(0001)-oriented crystalline SiO₂ (α-quartz) with 9.7 geminal surface hydroxyls per nm², N atom (in C12H31N4W; bonded to C and W; N-C 1.45 Å, N-W 1.76 Å) of reacted W(NtBu)2(NMe2)2 (turned into C12H31N4W (with H from the slab, on O)), adsorption density 0.70 nm⁻² | PBEsol ΔSCF on r²SCAN+rVV10 geometries (remark: not checked against measurements; other products may be lower) | core-level N 1s binding-energy shift (relative to N bonded to C and W in gaseous W(NtBu)2(NMe2)2): 0.53 eV
hydroxylated m-HfO₂(1̄11) slab with 2.3 singly coordinated and 2.3 bridge-bonded OH groups per nm² of surface, N atom (in C8H21HfN2O; bonded to 2 C and Hf) of the adsorbed product of the step O-Hf(NEt2)3* + H2O → O-Hf(NEt2)2(OH)* + HNEt2 (earlier: Hf(NEt2)4 binds at O-H and loses NEt2 as HNEt2), adsorption density 0.76 nm⁻² | PBEsol ΔSCF on r²SCAN+rVV10 geometries (remark: not checked against measurements; the product may have lower forms) | core-level N 1s binding-energy shift (relative to N bonded to 2 C and Hf in gaseous Hf(NEt2)4): 0.09 eV
wurtzite GaN (P6₃mc), pair made of F in an interstitial position and H in an interstitial position (Fᵢ–Hᵢ), charge 0, atom: N with 1 H at 1.01 Å, 3 Ga at 1.89 to 1.97 Å and 1 F at 2.31 Å, 1.0 Å from the defect | PBEsol ΔSCF on r²SCAN geometries (remark: such values missed their lab check) | N 1s core-level binding energy shift from the defect-free crystal: 0.40 eV
β-Si₃N₄, interstitial N (Nᵢ), charge -3, atom: N with 3 Si at 1.74 Å, part of the defect | PBEsol ΔSCF on r²SCAN geometries (remark: such values missed their lab check) | N 1s BE shift referenced to the mean over N sites in the pristine host: -2.56 eV
wurtzite AlN, pair made of an Al vacancy and a N vacancy (VAl–VN), charge -2, atom: N with 3 Al at 1.78 to 1.80 Å, 2.1 Å from the defect | HSE06 ΔSCF on r²SCAN geometries (remark: such values missed their lab check) | N 1s core-level binding energy shift from the defect-free crystal: -2.64 eV
pristine NiAl (110) facet, N atom (bonded to 2 C and Al) of intact adsorbed Al(NMe2)3, adsorption density 1.08 nm⁻² | r²SCAN ΔSCF on r²SCAN+rVV10 geometries (remark: not checked against measurements; the hole is probably overscreened in this small cell) | core-level N 1s binding-energy shift (relative to N bonded to 2 C and Al in gaseous Al(NMe2)3, after adding the adsorbate-free surface's work function): -1.05 eV | final-state (screening) part of the N 1s shift (relative to N bonded to 2 C and Al in gaseous Al(NMe2)3, after adding the adsorbate-free surface's work function): -1.59 eV
am-Al₂O₃ with a surface OH concentration of 7.2 per nm², N atom (bonded to 2 N) of intact adsorbed benzotriazole, adsorption density 0.90 nm⁻² | HSE06 ΔSCF on r²SCAN+rVV10 geometries (remark: not checked against measurements; one small patch, and a learned potential made the glass; the surface is metastable, as it has a lower form) | core-level N 1s binding-energy shift (relative to N bonded to 2 N in gaseous benzotriazole): 0.01 eV
clean C54-TiSi₂(001) slab, N atom (in C2H6N; bonded to 2 C, and to Si of the surface) of reacted Sn(NMe2)4 (split into C2H6NSn (on Si and Ti), 2 × C2H6N (on Ti) and C2H6N (on Si)), adsorption density 0.64 nm⁻² | r²SCAN ΔSCF on r²SCAN+rVV10 geometries (remark: not checked against measurements; the thin slab distorts; the surface is metastable, as it has a lower form; other products may be lower) | N 1s BE shift vs. N bonded to 2 C and Sn in Sn(NMe2)4(g) (WF of adsorbate-free surface added): -1.11 eV | N 1s initial-state CLS (vs. N bonded to 2 C and Sn in gas-phase TDMASn, adsorbate-free surface work function added): 0.66 eV | final-state (screening) part of the N 1s shift (relative to N bonded to 2 C and Sn in gaseous Sn(NMe2)4, after adding the adsorbate-free surface's work function): -1.77 eV